First-principles data

HSE06 predicts that a Si dangling bond (backed by three N) near the interface of SiO2 on Si3N4 (2.0 Å into the amorphous Si3N4 from interface 1, total charge 0, reaction: Si-H → bare Si + H on a nearby anion) (remark: one path at one site in one model; not checked against measurements) has a forward barrier of 3.36 eV.
r²SCAN gives an O vacancy near the interface of amorphous Al2O3 on amorphous InGaZnO4 (2.5 Å into the amorphous InGaZnO4 from interface 2, total charge +2, reaction: H in the O vacancy + H on a nearby anion → the vacancy + H2) (remark: one path at one site in one model; an end point may not be fully relaxed; the reactants have a lower arrangement; not checked against measurements) a forward barrier of 0.97 eV and a reaction energy (final less initial state) of 0.15 eV.
r²SCAN gives an O vacancy near the interface of SiO2 on the polar faces of 4H-SiC (0.9 Å into the amorphous SiO2 from interface 1, the Si face, (0001), of 4H-SiC against SiO2, total charge 0, reaction: Si-Si + H2O → Si-OH + H-Si) (remark: one path at one site in one model; the bonds that change differ from those named; an end point may not be fully relaxed; more than one step, with one saddle converged; not checked against measurements) a forward barrier of 1.95 eV and a reverse barrier of 2.20 eV.
HISS predicts that a Ge dangling bond back-bonded to three O atoms near the GeO2/Ge(111) interface (5.9 Å into the amorphous GeO2 from interface 2, total charge 0, reaction: Ge• + H2 → Ge-H + H) (remark: one path at one site in one model; not checked against measurements) has a forward barrier of 1.01 eV, a reverse barrier of 0.17 eV and a reaction energy (final less initial state) of 0.85 eV.